First-principles data

Formula & Space group & Method & Bandgap calculated with spin–orbit coupling (SOC) [eV] \\
\hline
AlAu$_{3}$La$_{3}$ & C2/m, No. 12 & DFT (r2SCAN) & 0.00 \\
TaMo7 & P4/mmm & DFT (r2SCAN) & 0.00 \\
Ta$_{2}$CTe$_{2}$ & P$\bar{3}$m1, No. 164 & hybrid DFT (HSE06) & 0.00 \\
Pa$_{2}$ClF$_{8}$ & C2/m, No. 12 & DFT (r2SCAN) & 0.00 \\
Zn$_{5}$AuCu$_{2}$ & Fmmm, No. 69 & DFT (r2SCAN) & 0.00 \\
Cr2NiIr & Pmm2 & DFT (r2SCAN) & 0.00 \\
In$_{4}$Pt$_{2}$Mg & R$\bar{3}$m, No. 166 & DFT (r2SCAN) & 0.00 \\
BiNb$_{6}$Sb & Pm$\bar{3}$, No. 200 & DFT (r2SCAN) & 0.00 \\